| formula | space group | system | functional | remark | result |
|---|---|---|---|---|---|
| Ag2LaGeSi | I4mm, tetragonal | under biaxial strain of +2.4% in the (001) plane | LDA | - | mean density of states in a window of roughly ±0.2 eV centred on EF 0.293 states/eV per atom |
| AlGaAu2Zr2 | P-6m2, hexagonal | - | HSE06 | - | mean density of states in a window of roughly ±0.2 eV centred on EF 0.554 states/eV per atom |
| V6PtIn | Pm-3 | - | WC | - | mean density of states in a window of roughly ±0.2 eV centred on EF 1.449 states/eV per atom |
| AgAu | P4/nmm | - | LAK | - | mean density of states in a window of roughly ±0.2 eV centred on EF 0.285 states/eV per atom |
| CuRu2W | Fm-3m, cubic | - | LDA | - | mean density of states in a window of roughly ±0.2 eV centred on EF 1.034 states/eV per atom; Fermi velocity averaged over the Fermi surface 3.279 10⁵ m/s |
| CaGa6 | P4/mmm | - | HSEsol | - | mean density of states in a window of roughly ±0.2 eV centred on EF 0.245 states/eV per atom |
| SnAuNi | I4/mmm, tetragonal | +1.5% strain along [100], no Poisson relaxation | SCAN+rVV10 | - | mean density of states in a window of roughly ±0.2 eV centred on EF 0.674 states/eV per atom |
| Ru2MoHf3 | P4/mmm, tetragonal | - | BLYP+SOC | doubtful | mean density of states in a window of roughly ±0.2 eV centred on EF 0.686 states/eV per atom |
| AuPdRhZr | Pmmm, orthorhombic | +1.6% strain along [010], no Poisson relaxation | HSE06 | - | mean density of states in a window of roughly ±0.2 eV centred on EF 0.143 states/eV per atom; strain energy per atom 3.827 meV per atom; longitudinal stress in uniaxial tension (+) or compression (−) 4.581 GPa |
| PbSnSr2Si | Pm, monoclinic | under biaxial strain of +1.2% in the (010) plane | SCAN+rVV10 | - | mean density of states in a window of roughly ±0.2 eV centred on EF 0.416 states/eV per atom |
| WTiS2Se2 | P-6m2 | on the lattice of WNbS2Se2 | optB88-vdW | - | mean density of states in a window of roughly ±0.2 eV centred on EF 0.189 states/eV per atom |
| ilmenite-type VCoO3 | R-3, rhombohedral | - | r2SCAN+rVV10 | - | mean density of states in a window of roughly ±0.2 eV centred on EF 0.495 states/eV per atom; spin polarisation in the vicinity of the Fermi level 97.88 %; maximum spin magnetic moment on a single atom 2.508 μ_B |
| Zr2GeAsTe2 | P-4m2, tetragonal | - | vdW-DF-cx | - | mean density of states in a window of roughly ±0.2 eV centred on EF 0.315 states/eV per atom |
| W2Ta | Fd-3m, cubic | - | SOGGA | - | mean density of states in a window of roughly ±0.2 eV centred on EF 0.892 states/eV per atom |
| Ti3Ta3Si4 | Amm2 | - | HSE06 | - | mean density of states in a window of roughly ±0.2 eV centred on EF 0.253 states/eV per atom |
| Ni2PdCoN | P4/mmm, tetragonal | - | PBEsol | - | mean density of states in a window of roughly ±0.2 eV centred on EF 1.183 states/eV per atom; spin polarisation in the vicinity of the Fermi level -60.34 %; Voigt–Reuss–Hill shear modulus 90.43 GPa; Hill-averaged Young's modulus 240.9 GPa; elastic stiffness coefficient c11 387.6 GPa; elastic stiffness coefficient c12 159.7 GPa |
| Pd2LiSn | Fm-3m | - | PBEsol | - | mean density of states in a window of roughly ±0.2 eV centred on EF 0.397 states/eV per atom; Fermi velocity averaged over the Fermi surface 8.690 10⁵ m/s |
| Au2Ca2PSb | P3m1, trigonal | pressurized to 4 GPa | MS1 | - | mean density of states in a window of roughly ±0.2 eV centred on EF 0.174 states/eV per atom |
| AuNb | P4/mmm, tetragonal | - | WC | - | mean density of states in a window of roughly ±0.2 eV centred on EF 0.855 states/eV per atom; Fermi velocity averaged over the Fermi surface 5.284 10⁵ m/s |
| La2PtCu | Amm2 | -2.4% biaxial strain in the (100) plane | mBEEF | - | mean density of states in a window of roughly ±0.2 eV centred on EF 0.847 states/eV per atom; Fermi velocity averaged over the Fermi surface 4.005 10⁵ m/s |
| Ag4Si | Cmmm, orthorhombic | - | WC | - | mean density of states in a window of roughly ±0.2 eV centred on EF 0.341 states/eV per atom |
| Ta4V3 | P6/mmm | - | LDA | - | mean density of states in a window of roughly ±0.2 eV centred on EF 1.052 states/eV per atom |
| Cd2PbSeTe2 | P3m1, trigonal | - | rVV10 | - | mean density of states in a window of roughly ±0.2 eV centred on EF 0.166 states/eV per atom |
| Tl3CuSb2Te2 | P-4m2, tetragonal | - | rev-vdW-DF2 | - | mean density of states in a window of roughly ±0.2 eV centred on EF 0.202 states/eV per atom |